Computed values

| crystal | symmetry | measured | method | remark | result |
|---|---|---|---|---|---|
| Th2CO2 | P-3m1 | - | r²SCAN | - | heat of formation -2.6 eV per atom |
| CsAu3S2 | P-3m1 | - | an independent-particle absorption spectrum (r2SCAN, shifted to HSE06's gap) | by direct transitions alone, 0.19 eV above the indirect gap | absorption onset (α = 1 μm⁻¹) 3.06 eV |
| Ti3ZnN | Cmcm | - | r²SCAN | - | volume 14 Å³ per atom |
| SrGaGe | P3m1 | - | isotropic Eliashberg theory in PBEsol | - | isotropic Eliashberg T_c 7.6 K |
| K2HfF6 | P-3m1 | K2HfF6 (C2/c): density 4.76 g/cm³ | r²SCAN | - | calculated density 4.38 g cm⁻³; decomposition energy ΔE_d (compound minus competing phases) 25 meV atom⁻¹; cohesion energy 5.17 eV per atom |
| SbO(PO4) | C2/c | - | r2SCAN+rVV10 | - | wavenumber of the lowest optical phonon at the Γ point 58 cm-1; max. Gamma-point phonon frequency (incl. LO/TO splitting) 1203 cm-1 |
| Ca3As2P | P-62m | - | r2SCAN+rVV10 | - | heat of formation -1.3 eV per atom |
| Ca2SBr2 | R-3m | - | r2SCAN+rVV10 | - | average electron effective mass 0.87 m0 |